Simulation summary

crystal	system	functional	remark	PL band width W(0 K) for electron capture by the +1 state [eV]
baddeleyite-type HfO₂	(Va_O–Zr_Hf) defect complex, oxygen site having 4 hafnium neighbours, mean distance 2.20 Å, excess of spin-up over spin-down worth 1 μB at charge +1 and 0 μB at charge 0, charge +1 relaxed to a metastable form	DD-r2SCAN	such values missed their lab check	0.49